Computed values

When RuSi (Pm-3m) is calculated with PBEsol + non-self-consistent spin-orbit coupling on rescaled r²SCAN geometries (remark: not checked against measurements), the bulk ballistic conductance per area at 300 K (along [100]) is 0.439 ×10¹⁵ S/m².

When intermetallic Mo3Al (Pm-3n) is calculated with RPBE on rescaled r²SCAN geometries (remark: not checked against measurements), the bulk ballistic conductance per area at 300 K (along [001]) is 0.564 ×10¹⁵ S/m².